compound  space group  functional  remark  result
Re$_3$HS$_4$  C2/m, no. 12  r²SCAN  -  calculated E$_g$^dir 1.70 eV; calculated E$_g$^SOC 1.24 eV
Na$_2$VBr$_4$  Cmmm, no. 65  HSE  -  calculated E$_g$^dir 3.93 eV
MgMnTaO$_6$  P4$_2$nm, no. 102  HSE  -  calculated E$_g$^dir 0.20 eV
K$_3$SiF$_7$  P4/mbm, no. 127  HSE  -  calculated E$_g$^dir 8.43 eV; calculated E$_g$^SOC 8.41 eV
BaCuCmO2(BO3)  P4bm  HSE  -  calculated E$_g$^dir 3.44 eV; calculated E$_g$^SOC 2.76 eV
Cs2IrCl2F4  I4/mmm  HSE  -  calculated E$_g$^dir 1.95 eV
Cs$_2$GeS$_4$  C2/m, no. 12  HSE  -  calculated E$_g$^dir 3.46 eV; calculated E$_g$^SOC 3.41 eV
CsInO2  I-42d  HSE  -  calculated E$_g$^dir 3.37 eV; calculated E$_g$^SOC 3.37 eV
KTlS$_4$  P1, no. 1  r2SCAN+rVV10  -  calculated E$_g$^dir 0.70 eV; calculated E$_g$^SOC 0.56 eV
Rb$_3$La$_2$NdO$_6$  C2/m, no. 12  HSE  4f levels left out  calculated E$_g$^dir 4.86 eV
CsCaCuCl$_4$  P2$_1$/m, no. 11  HSE  -  calculated E$_g$^dir 4.63 eV; calculated E$_g$^SOC 4.52 eV
InGaThCl6  P-31c  r2SCAN+rVV10  -  calculated E$_g$^dir 3.43 eV; calculated E$_g$^SOC 3.36 eV
YHfCoAs$_2$  P6$_3$mc, no. 186  HSE  -  calculated E$_g$^dir 0.28 eV; calculated E$_g$^SOC 0.24 eV; calculated SOC-corrected minimum direct gap 0.28 eV
GdTl3Br6  C2, No. 5  HSE  -  calculated E$_g$^dir 4.05 eV; calculated E$_g$^SOC 3.69 eV
RbTlSiSeS$_2$  C2/m, no. 12  HSE  -  calculated E$_g$^dir 3.15 eV; calculated E$_g$^SOC 2.78 eV; calculated SOC-corrected minimum direct gap 2.97 eV
CuU$_2$Si$_2$O$_{10}$(OH)$_2$·6H$_2$O  P$\bar{1}$, no. 2  HSE  -  calculated E$_g$^dir 4.14 eV; calculated E$_g$^SOC 4.09 eV
K$_2$BiInBr$_6$  R3, no. 146  HSE  -  calculated E$_g$^dir 2.21 eV; calculated E$_g$^SOC 1.15 eV; calculated SOC-corrected minimum direct gap 1.15 eV
LiAgS$_4$O$_{14}$  P$\bar{1}$, no. 2  HSE  -  calculated E$_g$^dir 2.34 eV; calculated E$_g$^SOC 2.33 eV
C$_{16}$H$_{16}$O$_3$  P$\bar{1}$, no. 2  HSE  -  calculated E$_g$^dir 4.52 eV; calculated E$_g$^SOC 4.49 eV
KTl$_2$BS$_3$  P2$_1$/m, no. 11  r2SCAN+rVV10  -  calculated E$_g$^dir 1.60 eV; calculated E$_g$^SOC 1.35 eV
K$_2$HgZnF$_6$  Fm$\bar{3}$m, no. 225  r²SCAN  -  calculated E$_g$^dir 2.26 eV; calculated E$_g$^SOC 2.21 eV
NaTl$_2$SnBr$_5$  Cmc2$_1$, no. 36  r2SCAN+rVV10  -  calculated E$_g$^dir 2.10 eV; calculated E$_g$^SOC 2.04 eV
SrSe$_3$  P2$_1$, no. 4  HSE  -  calculated E$_g$^dir 1.87 eV; calculated E$_g$^SOC 1.54 eV
C$_{30}$H$_{16}$CuN$_6$O$_2$  P$\bar{1}$, no. 2  HSE  -  calculated E$_g$^dir 0.55 eV
C$_{19}$H$_{10}$BrCl$_3$O  P$\bar{1}$, no. 2  HSE  -  calculated E$_g$^dir 3.13 eV; calculated E$_g$^SOC 2.99 eV
Rb$_3$YNp$_2$S$_6$  C2/m, no. 12  HSE  -  calculated E$_g$^dir 1.79 eV
FeTaO4  Pbcn  HSE  -  calculated E$_g$^dir 3.61 eV; calculated E$_g$^SOC 3.46 eV
NaCeSn$_2$Cl$_8$  P$\bar{1}$, no. 2  HSE  -  calculated E$_g$^dir 4.29 eV
Tb(SO$_4$)(OH)  P2$_1$/c, no. 14  HSE  4f levels left out  calculated E$_g$^dir 7.57 eV
C$_{12}$H$_9$ClN$_2$O$_4$S  Cc, no. 9  HSE  -  calculated E$_g$^dir 3.10 eV; calculated E$_g$^SOC 3.06 eV
LaGa(PO$_4$)$_2$  P$\bar{3}$, no. 147  HSE  -  calculated E$_g$^dir 7.39 eV; calculated E$_g$^SOC 7.20 eV
Cs$_2$Sr$_3$Br$_8$  C2/m, no. 12  r2SCAN+rVV10  -  calculated E$_g$^dir 5.15 eV